First-principles data

Within rev-vdW-DF2, the SiI₃N(C(CH₃)(NCH₃))(CH₃) adsorbate on Co–Si-terminated CoSi(100) (remark: a lower, chelated state may have been missed; some starts fell apart, so it may be short-lived) is found to have a N-Si bond length within the adsorbate of 1.74 Å and a longest Si-I bond length within the adsorbate of 2.60 Å.
SiClN(C(CH3)(NCH(CH3)2))(CH(CH3)2) adsorbed on Ni-terminated δ-Ni2Si(100) (axes b < a < c) was studied in rev-vdW-DF2, where its N-Si bond length within the adsorbate equals 1.82 Å and its Si-Cl bond length within the adsorbate equals 2.13 Å.